DFT results

crystal, symmetry, case, theory, result
Mg3ZnSe4, P-43m, -, r2SCAN, r2SCAN Boltzmann-transport lattice thermal conductivity κl along the best-conducting direction at 300 K 16.26 W/m·K
Zn2Sn2AsP3, C2, (001) surface, r2SCAN, surface energy σ 0.76 J/m²